DFT results

HSE06-D3(BJ)//r2SCAN+rVV10 with a CCSD(T) cluster correction run on α-cristobalite SiO2(101) with 4.9 single silanols per nm², etch step (*O)2SiF2 + H2(g) → (*O)SiHF2 + *OH (H2 breaking the Si-O back bond; once the site has reacted with 1 HF), 1.63 nm² cell (remark: r2SCAN+rVV10 missed its lab check on barriers) finished: barrier height ΔE‡ above the adsorbed pre-reaction complex = 2.60 eV, transition state energy E_TS referenced to the free reactants = 2.50 eV, back-reaction barrier = 1.51 eV
RPBE//r2SCAN+rVV10 run on W(110) + 0.9 F nm⁻² (terrace), etch step *WF2 + *F → WF3(g) (the W is an adatom, and takes F from the terrace), 1.13 nm² cell (remark: not checked against measurements; the open-shell product is less sure) finished: reaction energy including product desorption = 4.03 eV, product desorption energy = 4.17 eV
transition-state theory on r2SCAN+rVV10 run on amorphous HfO2, reaction Hf-O + H2O → Hf-OH + H-O of one molecule with one Hf-O bond, at one 2.08 Å bond picked for a low transition state, with the attacked Hf bonded to 6 O, and the leaving O to 3 Hf at angles of 106° and 147° to the bond (remark: not checked against measurements; a learned potential made the glass; other bonds change too; the search is unsure in glasses with a metal; the attacked bond doesn't fully break; no tunnelling or back reaction) finished: log₁₀ k (k in s⁻¹, from the reactant complex, 400 °C) = 9.0, decadic logarithm of the rate in s⁻¹, normalised per bond, with the dissolved molecules in equilibrium with 1 bar of gas at 400 °C = 9.0, log₁₀ k (k in s⁻¹, from the reactant complex, 900 °C) = 10.6, decadic logarithm of the rate in s⁻¹, normalised per bond, with the dissolved molecules in equilibrium with 1 bar of gas at 900 °C = 7.5
ωB97M-V without VV10//ωB97X-D3(BJ) run on gaseous IrH(PF3)2, name: hydridobis(trifluorophosphine)iridium (remark: not checked against measurements) finished: mean static electronic polarisability = 13.3 Å3
RPBE//r2SCAN+rVV10 run on (011̄2) face of α-AlF₃ after addition of one AlF₃ formula unit, ligand transfer F* + SiCl4 → Cl* + SiFCl3, which hands Cl to the added Al atom (originally bonded to 5 F), 1.92 nm² cell (remark: r2SCAN+rVV10 missed its lab check on barriers; a higher saddle may lie on the way; the barrier may be largely the molecule's release from another site) finished: barrier height measured from the adsorbed state = 1.33 eV, apparent activation barrier relative to the separated reactants = 1.78 eV, reverse barrier from the adsorbed products = 1.44 eV
PBE0-D3(BJ)/SMD//B3LYP-D4 with no outer waters run on aqueous conversion of [Ru(C6H6NO6)(H2O)2] (octahedral, doublet, ligand bound by 1 amine N and 3 carboxyl O) to [Ru(C6H7NO6)(OH)(H2O)2] (octahedral, doublet, ligand bound by 1 amine N and 2 carboxyl O, protonated at carboxyl O), balanced by liquid water; ligand, in any protonation state: nitrilotriacetate (remark: not checked against measurements) finished: standard-state Gibbs free energy change (25 °C) = 24.7 kJ/mol
r2SCAN on PBEsol geometries run on amorphous solid Al₃Sc, melt-quenched (remark: a learned potential made the glass) finished: electronic density of states at the Fermi energy = 0.50 states/(eV atom), energy above the Pm-3m crystal = 0.246 eV/atom
LC-ωPBE-D3(BJ)/SMD//B3LYP-D4 run on Ge-Si bond oxidation in an aqueous medium with Cl₂ as the oxidizing agent (SiGe represented by a Ge(SiH₃)(OH)₂-SiH₃ cluster), 3 further explicit waters, etchant at 1 mol/L, one-step oxidation (remark: this method missed its lab check; ωB97M-V's barriers for Ge and SiGe are far above those from measured etch rates) finished: Gibbs free energy barrier at 25 °C (largest rise from the reactants or any preceding minimum) = 92.4 kJ/mol, common logarithm of the transition-state theory (TST) rate per bond per second in 1 molar etchant at 25 °C = -3.4